DFT results

[mTASK] marcasite-type RuAs₂, at the r²SCAN equilibrium geometry: computed least direct gap = 1.09 eV